Within DD-PBE0 on HSE06 geometries, Mg-site Pt in MgO (charge +1, spin 1/2, about D4h symmetry, nucleus: Mg with 6 O at 2.07 to 2.15 Å, 3.01 Å from the atom with the most spin, mean of 8 alike) (remark: the isotropic part lacks core polarization) is found to have an isotropic HFCC of magnesium-25 of 0.66 MHz and an anisotropic ²⁵Mg hyperfine coupling constant b (A∥ = a + 2b) of -0.12 MHz.